{"compound": "Y3Ca2N4", "space_group": "R-3m, #166", "method": "r2SCAN", "volumetric mass density [g/cm³]": 4.25, "decomposition energy (negative if stable) [meV atom⁻¹]": 9, "cohesive energy Ec [eV atom⁻¹]": 5.56, "density of states at the Fermi energy [per eV per atom]": 0.08}
{"compound": "GaScBa2O5", "space_group": "Imma, #74", "method": "r2SCAN", "volumetric mass density [g/cm³]": 5.67, "decomposition energy (negative if stable) [meV atom⁻¹]": 11, "cohesive energy Ec [eV atom⁻¹]": 5.83}
{"compound": "Mg2La3P2Se2", "space_group": "R-3m, #166", "method": "r2SCAN+rVV10", "volumetric mass density [g/cm³]": 5.10, "decomposition energy (negative if stable) [meV atom⁻¹]": 43, "cohesive energy Ec [eV atom⁻¹]": 4.85, "density of states at the Fermi energy [per eV per atom]": 0.46}
{"compound": "RuRhIrZnGa2Ge2", "space_group": "Pnn2", "method": "r2SCAN", "volumetric mass density [g/cm³]": 10.37, "decomposition energy (negative if stable) [meV atom⁻¹]": 54, "cohesive energy Ec [eV atom⁻¹]": 4.63, "density of states at the Fermi energy [per eV per atom]": 0.03}
{"compound": "Ni2SmSi2", "space_group": "I4/mmm, #139", "method": "r2SCAN", "volumetric mass density [g/cm³]": 7.06, "density of states at the Fermi energy [per eV per atom]": 0.603}
{"compound": "SnZrO4", "space_group": "Pmmm, #47", "method": "r2SCAN", "volumetric mass density [g/cm³]": 6.06, "cohesive energy Ec [eV atom⁻¹]": 6.15}
{"compound": "MgSrNa", "space_group": "Imma, #74", "method": "r2SCAN", "volumetric mass density [g/cm³]": 2.06, "decomposition energy (negative if stable) [meV atom⁻¹]": 66, "cohesive energy Ec [eV atom⁻¹]": 1.52, "density of states at the Fermi energy [per eV per atom]": 0.69}
{"compound": "KBaCu2Sb2", "space_group": "P4mm", "method": "r2SCAN+rVV10", "volumetric mass density [g/cm³]": 5.60, "decomposition energy (negative if stable) [meV atom⁻¹]": 116, "cohesive energy Ec [eV atom⁻¹]": 3.33, "density of states at the Fermi energy [per eV per atom]": 0.50}
{"compound": "Ir6HfLuTe4", "space_group": "P-3m1, #164", "method": "r2SCAN+D4", "volumetric mass density [g/cm³]": 13.75, "decomposition energy (negative if stable) [meV atom⁻¹]": 640, "density of states at the Fermi energy [per eV per atom]": 0.47}
{"compound": "NaCl-type GeAs", "method": "r2SCAN", "volumetric mass density [g/cm³]": 6.31, "decomposition energy (negative if stable) [meV atom⁻¹]": 211, "cohesive energy Ec [eV atom⁻¹]": 3.21, "density of states at the Fermi energy [per eV per atom]": 0.30, "lab value": "GeAs (tetragonal high-pressure phase (distorted NaCl), quenched, I4mm): density = 6.1 g/cm³ (X-ray density)"}
{"compound": "Sr3MoO6", "space_group": "P21/c", "method": "r2SCAN", "volumetric mass density [g/cm³]": 5.14, "decomposition energy (negative if stable) [meV atom⁻¹]": 13, "cohesive energy Ec [eV atom⁻¹]": 5.67}
{"compound": "Na2Cu3Se4O12", "space_group": "P-1, #2", "method": "r2SCAN+U", "volumetric mass density [g/cm³]": 3.67, "decomposition energy (negative if stable) [meV atom⁻¹]": 33}
{"compound": "Ag2LiSb", "space_group": "Pmmn, #59", "method": "r2SCAN", "volumetric mass density [g/cm³]": 7.62, "cohesive energy Ec [eV atom⁻¹]": 2.71, "density of states at the Fermi energy [per eV per atom]": 0.059}
{"compound": "delafossite ScCuO2", "space_group": "R-3m, #166", "method": "r2SCAN", "volumetric mass density [g/cm³]": 4.59, "decomposition energy (negative if stable) [meV atom⁻¹]": 12, "cohesive energy Ec [eV atom⁻¹]": 5.99}
{"compound": "MgAs2", "space_group": "I4122, #98", "method": "r2SCAN", "volumetric mass density [g/cm³]": 3.98, "decomposition energy (negative if stable) [meV atom⁻¹]": 46, "cohesive energy Ec [eV atom⁻¹]": 2.91}
{"compound": "Nb16Ca12Ba3KO48", "space_group": "Fm-3, #202", "method": "r2SCAN", "volumetric mass density [g/cm³]": 5.25, "decomposition energy (negative if stable) [meV atom⁻¹]": 57, "cohesive energy Ec [eV atom⁻¹]": 6.44, "density of states at the Fermi energy [per eV per atom]": 0.28}
{"compound": "V7CrO12", "space_group": "R3, #146", "method": "r2SCAN", "volumetric mass density [g/cm³]": 5.04, "decomposition energy (negative if stable) [meV atom⁻¹]": 8, "cohesive energy Ec [eV atom⁻¹]": 6.13, "density of states at the Fermi energy [per eV per atom]": 0.50}
{"compound": "Hf2Si3", "space_group": "I-4m2", "method": "r2SCAN+rVV10", "volumetric mass density [g/cm³]": 8.96, "decomposition energy (negative if stable) [meV atom⁻¹]": 4, "cohesive energy Ec [eV atom⁻¹]": 6.27, "density of states at the Fermi energy [per eV per atom]": 0.27}
{"compound": "MnSiN2", "space_group": "Pna21", "method": "r2SCAN", "volumetric mass density [g/cm³]": 4.31, "decomposition energy (negative if stable) [meV atom⁻¹]": 7, "cohesive energy Ec [eV atom⁻¹]": 5.40, "lab value": "density = 4.22 g/cm³ (β-NaFeO2 type, directly measured, not X-ray)"}
{"compound": "Ti2KCs5O7", "space_group": "P-1, #2", "method": "r2SCAN", "volumetric mass density [g/cm³]": 4.33, "decomposition energy (negative if stable) [meV atom⁻¹]": 4, "cohesive energy Ec [eV atom⁻¹]": 4.63}
{"compound": "Nb2Bi3LaPbO11Te", "space_group": "P21, #4", "method": "r2SCAN", "volumetric mass density [g/cm³]": 8.19, "cohesive energy Ec [eV atom⁻¹]": 5.32}
{"compound": "AlTi3B8", "space_group": "P6/mmm, #191", "method": "r2SCAN", "volumetric mass density [g/cm³]": 4.18, "cohesive energy Ec [eV atom⁻¹]": 6.42, "density of states at the Fermi energy [per eV per atom]": 0.171}
{"compound": "NbHfB4", "space_group": "P6/mmm, #191", "method": "r2SCAN", "volumetric mass density [g/cm³]": 9.12, "decomposition energy (negative if stable) [meV atom⁻¹]": -1, "cohesive energy Ec [eV atom⁻¹]": 7.17, "density of states at the Fermi energy [per eV per atom]": 0.22}
{"compound": "WDy6O12", "space_group": "R-3, #148", "method": "r2SCAN", "volumetric mass density [g/cm³]": 8.78}
{"compound": "RuWP", "space_group": "Pnma, #62", "method": "r2SCAN", "volumetric mass density [g/cm³]": 13.02, "cohesive energy Ec [eV atom⁻¹]": 6.25, "density of states at the Fermi energy [per eV per atom]": 0.70}
{"compound": "TaCdBa2O6", "space_group": "Fm-3m, #225", "method": "r2SCAN", "volumetric mass density [g/cm³]": 7.48, "decomposition energy (negative if stable) [meV atom⁻¹]": 80, "cohesive energy Ec [eV atom⁻¹]": 5.67, "density of states at the Fermi energy [per eV per atom]": 0.51}
{"compound": "3R-MoSe2", "method": "r2SCAN+rVV10", "volumetric mass density [g/cm³]": 6.81, "decomposition energy (negative if stable) [meV atom⁻¹]": -235, "cohesive energy Ec [eV atom⁻¹]": 4.56, "lab value": "MoSe2 (2H, P63/mmc): density = 6.98 g/cm³; MoSe2 (P63/mmc): cohesive energy = 4.55 eV per atom (heats of formation)"}
{"compound": "Be2Pt2Y", "space_group": "I4/mmm, #139", "method": "LDA", "volumetric mass density [g/cm³]": 11.47, "decomposition energy (negative if stable) [meV atom⁻¹]": 52, "density of states at the Fermi energy [per eV per atom]": 0.44}
{"compound": "BF12SOClC2", "space_group": "P1, #1", "method": "r2SCAN+D4", "volumetric mass density [g/cm³]": 2.11, "decomposition energy (negative if stable) [meV atom⁻¹]": 13}
{"compound": "ScMgZn2", "space_group": "Fm-3m", "method": "r2SCAN", "volumetric mass density [g/cm³]": 4.76, "decomposition energy (negative if stable) [meV atom⁻¹]": -27, "cohesive energy Ec [eV atom⁻¹]": 2.50, "density of states at the Fermi energy [per eV per atom]": 0.34}
{"compound": "Ru2Ba5KH13O", "space_group": "P4/m, #83", "method": "r2SCAN", "volumetric mass density [g/cm³]": 4.88, "cohesive energy Ec [eV atom⁻¹]": 3.36}
{"compound": "MgK4P14", "space_group": "C2/c, #15", "system": "no spin", "method": "r2SCAN", "volumetric mass density [g/cm³]": 1.97, "cohesive energy Ec [eV atom⁻¹]": 3.21}